Computed values

RuZnSb6 [C2/m, no. 12] was studied in r2SCAN+rVV10, where its average net Bader charge per Ru atom equals -0.49 e, its average net Bader charge per Zn atom equals 0.22 e and its average net Bader charge per Sb atom equals 0.04 e.

Ca3Pd2Au7 [R-3m, no. 166] was studied in DFT-r2SCAN, where its partial DOS of Ca 3d states at EF per eV and Ca atom equals 0.27, its partial DOS of Pd 4d states at EF per eV and Pd atom equals 0.21 and its partial DOS of Au 5d states at EF per eV and Au atom equals 0.089.

Within DFT-r2SCAN, CuIn2GeO6 [P1] is found to have an electron effective mass along a direction 9° from [100] of 8.5 m0 and an electron effective mass me* at 9° from c of 21 m0.

Within r2SCAN+rVV10, TlCa2ScBr8 [P2/m] is found to have an EFG tensor eigenvalue Vzz for Sc of 2.59 ×10²¹ V/m², a ηQ(Sc) of 0.36, an absolute value of the nuclear quadrupole coupling constant of scandium of 13.8 MHz and a max. NQR freq. (Sc) of 2.91 MHz.

RbSbSe2 [P-1, no. 2] was studied in r2SCAN+rVV10, where its average net Bader charge per Rb atom equals 0.80 e, its average net Bader charge per Sb atom equals 0.91 e and its average net Bader charge per Se atom equals -0.86 e.

YNi2GeP [I4mm] was studied in DFT-HSE06, where its theoretical bandgap energy equals 0.0 eV.

BiCo2F9 [C2, no. 5] was studied in r2SCAN+U, where its magnitude of the Co spin magnetic moment with spin-orbit coupling equals 3.10 μB.

Within DFT-r2SCAN, CaLaAg4 [F-43m, no. 216] is found to have a mean Ca Bader volume of 15.0 Å3, a mean La Bader volume of 25.1 Å3 and a mean Ag Bader volume of 24.1 Å3.

Within DFT-r2SCAN, SrLaPt2 [P21/m] is found to have an imaginary part of the interband dielectric function at 3 eV of 15 and an imaginary part of the interband dielectric function at 5 eV of 6.5.

Al4GeS4 [Pa-3, no. 205] was studied in DFT-r2SCAN, where its electron DOS effective mass equals 2.8 m0, its Nc at 300 K equals 1.2e+20 cm^-3, its energy offset of the second conduction band from the first equals 0.00 eV, its hole effective mass equals 1.7 m0, its mdh* equals 3.3 m0 and its effective density of states in the valence band at 300 K equals 1.5e+20 cm^-3.

Within DFT-r2SCAN, V2Mn21C6 [P1, no. 1] is found to have a cell volume per atom of 11 Å³ per atom.

Within DFT-r2SCAN, K2Ni2PuS4 [C2/m, no. 12] is found to have a shortest Ni–S distance of 2.28 Å, a shortest Pu–S distance of 2.73 Å and a shortest K–S distance of 3.22 Å.

Ba(XeF2)5(AsF6)2 [Fmmm, no. 69] was studied in DFT-r2SCAN, where its effective electron mass in the c direction equals 1.4 m0, its me* along b equals 1.4 m0 and its electron effective mass along a equals 3.0 m0.

Na4Ga3Si3O12Br [P-43n, no. 218] was studied in r2SCAN+SOC, where its spin-splitting energy ΔE (VB) equals 0.00 meV and its spin splitting ΔCB equals 0.00 meV.

Rh6In5Al [Cmmm] was studied in DFT-r2SCAN, where its real part of the dielectric function at 633 nm equals 1.3 and its absorptive part ε2 of the complex permittivity for 633 nm light equals 17.

Ni2CuAuZn4 [R-3m, no. 166] was studied in DFT-r2SCAN, where its unscreened intraband plasma energy equals 6.66 eV, its minimum unscreened plasma energy over polarizations equals 6.00 eV, its ħω of the lowest plasmon equals 13.09 eV, its −ε′/ε″ (633 nm) equals 0.70, its fraction of incident sunlight absorbed by an opaque specimen equals 30 % and its light transmittance τv of a 10 nm layer equals 40 %.